DFT results

PbTi(BO3)2 in R-3 | hybrid DFT (HSE06) | volume 11.4 Å³ per atom
RuSbS in P21/c | r2SCAN+rVV10 | density ρ 7.69 g/cm³ | E_hull (compound itself excluded from the hull) -36 meV atom⁻¹ | crystal binding energy relative to isolated atoms 4.72 eV/atom; vs experiment: density = 7.76 g/cm³ (arsenopyrite type, 298 K, X-ray density)
triclinic Mg₃Al₄Rh(HPO₄)₄(PO₄)₄·8H₂O in P1 | DFT (r2SCAN) (remark: the magnetic order is undecided) | net magnetization 0.01 Bohr magnetons per atom
cubic ordered CaSe₀.₂₅S₀.₇₅ in Pm3̄m | DFT (r2SCAN) | net magnetization 0.00 Bohr magnetons per atom
orthorhombic Ta₃AlN in Cmcm | DFT (r2SCAN) | volume 14.4 Å³ per atom
cubic ordered Mg₀.₇₅Hg₀.₂₅S in P4̄3m, O_S defect | the study of a defect (r2SCAN, along one configuration coordinate) | FWHM of the defect emission band at 300 K 0.49 eV | HR factor of the defect 32.4
orthorhombic ordered Sc₀.₅In₀.₅N in Pmma | DFT (r2SCAN) | bulk modulus K 161 GPa
cadmium dolomite (MgCd(CO₃)₂) | PBE0 | bandgap calculated with the PBE0 hybrid functional 6.55 eV